Q: What does HSE06 give for magnesium replacing silicon in GeSi3 [P-4m2] (an ordered alloy, on the 2g site with 2 Si + 2 Ge neighbours at a mean 2.38 Å) (remark: a further charge may be stable; this method missed its lab check)?
A: The highest thermodynamically stable charge state is 0.00 e.

Q: What does r2SCAN+rVV10 give for the reaction O-BBr2* + H2O → O-BBr(OH)* + HBr (co-reactant's ligand exchange; following O-H* + BBr3 → O-BBr2* + HBr; the grafted B is bonded to one O of the surface) on α-cristobalite SiO2(101) with a single-silanol density of 4.9 nm⁻² (1.63 nm² cell)?
A: The newly formed B–O bond distance in the final state is 1.35 angstrom and the newly formed H–O bond distance in the final state is 0.97 angstrom.

Task: estimate the optB88-vdW//rev-vdW-DF2 result for the surface reaction Al(CH3)2Cl_ad → Al(CH3)2_ad + Cl_ad on Al-terminated Al3Ta(110) in the presence of 17.9 coadsorbed Ta per nm² (1.4 nm² cell) (remark: the same calculation in rev-vdW-DF2 missed its lab check on clean surfaces' barriers; a bond is so stretched that an adsorbate may be little more than its pieces; an adsorbed state may be short-lived; it may split as it lands; no saddle was found on the path).
Answer: activation energy along the proposed path, from the adsorbed reactant 0.25 eV

Task: estimate the HSE06 ΔSCF on r2SCAN+rVV10 geometries result for a C atom (bonded to H, 2 C and Hf; one of 5 alike) of intact adsorbed HfCp(NMe2)3 on unpassivated germanium (100) in the p(2×2) tilted-dimer structure (coverage 0.78 per nm²) (remark: its lab check passed, but had no case like this; partly dissociated, with a bond stretched by over 18%; less sure, as electrons probably drifted into a level that the hole pulls down).
Answer: EB(C 1s) (adsorbate-free surface E_vac = 0, calibrated to one experimental line) 290.21 eV

Q: What does r2SCAN+rVV10//rev-vdW-DF2 give for the reaction Ru(PhEt)(chd)* → Ru(cyclo[CH2CHCHCHCHCH])(PhEt)* + H* on Ru(10-15) precovered with 11.8 H per nm² (1.69 nm² cell, PhEt: ethylbenzene, chd: 1,3-cyclohexadiene) (remark: the same calculation in rev-vdW-DF2 missed its lab check on clean surfaces' barriers; an adsorbate's ring lies on the surface, and has nearly left its metal; the barrier may be too low, as DFT didn't follow the whole path)?
A: The energy barrier for the surface reaction from the adsorbed initial state is 0.41 eV.

Task: estimate the HSE06 result for carbon replacing oxygen neighboring yttrium replacing aluminum in corundum (Al2O3) (charge -1, spin 1/2, about C1 symmetry, nucleus: Al with 5 O at 1.88 to 2.07 Å and 1 C at 1.89 Å, 1.89 Å from the atom with the most spin) (remark: the isotropic part lacks core polarization).
Answer: smallest-magnitude principal value of the ²⁷Al hyperfine tensor -41.8 MHz, intermediate-magnitude principal value of the ²⁷Al hyperfine tensor -44.7 MHz and aluminum-27 A-tensor principal value with the largest magnitude -45.7 MHz

Q: What does HSE06 on r2SCAN geometries give for an O atom (bonded to 2 In and 2 Zn; 3.15 Å from the defect) at an O vacancy holding one H (charge +1; as H on metal; the missing O was bonded to 4 In; nearest metals In at 2.0 Å, In at 2.0 Å, In at 2.3 Å, In at 3.6 Å and In at 3.6 Å) in a-InGaZnO (In:Ga:Zn = 5:1:3) (remark: such values missed their lab check; a learned potential made the glass)?
A: The NQCC C_Q for ¹⁷O is -1.87 MHz.

Q: What does HSE06 on r2SCAN geometries give for a Zn atom (bonded to 3 O; to 4 O without the defect; 2.04 Å from the defect) at an O vacancy (charge 0; the missing O was bonded to 5 Zn; nearest metals Zn at 1.7 Å, Zn at 1.8 Å, Zn at 2.0 Å, Zn at 2.1 Å and Zn at 2.5 Å) in a-InZnO (In:Zn = 1:2) (remark: such values missed their lab check; a learned potential made the glass; it may ionize in a larger cell)?
A: The ⁶⁷Zn C_Q is 27.8 MHz.

Q: What does r²SCAN give for F trapped at a vacancy of N in V2N [P-31m] (the lowest of the inequivalent N sites, F next to 6 V)?
A: The partial charge on fluorine from Bader analysis is -0.88 e and the F Bader volume is 8.1 Å3.

Task: estimate the HISS result for N_O defect near the interface between amorphous SiO2 and the amorphous InGaZnO4 beneath it (3.0 Å into the amorphous InGaZnO4 from interface 1) (remark: one site in one model; a metastable level in HSE06; the glass itself may hold the carrier; includes a wider rearrangement of the stack; an unsure charge correction; its depth differs with its charge; the same calculation in HSE06 missed its lab check).
Answer: ε(+4/+3) − E_VBM, a-InGaZnO4 3.29 eV and ε(+3/+2) − E_VBM, a-InGaZnO4 3.05 eV

Task: estimate the r²SCAN result for InGaZnO4 (R3m) doped with silicon to 4.9×10²⁰ atoms/cm³ (4% of the gallium sites) (crystal with Ga and Zn in separate layers, periodic array of neutral dopants, at the undoped r2SCAN lattice, no spin-orbit coupling) (remark: not checked against measurements).
Answer: Fermi level position above the CBM (pristine host, same electron density, compensating jellium) 0.789 eV

Task: estimate the rev-vdW-DF2 result for CH3* on I-precovered Al-terminated γ-TiAl(110) (7.3 I per nm²) (1.37 nm² cell) (remark: the surface itself rearranges; the layer rearranges into a lower form than its reference; the layer has a lower arrangement that the search missed; the search may have missed a lower arrangement of the layer; may include a further rebuilding of the surface).
Answer: nearest-neighbour C_ads–Al_surf distance 2.05 angstrom, nearest-neighbour C_ads–Ti_surf distance 2.28 angstrom, nearest-neighbour H_ads–Ti_surf distance 1.93 angstrom and longest C-H bond length in the adsorbate 1.16 angstrom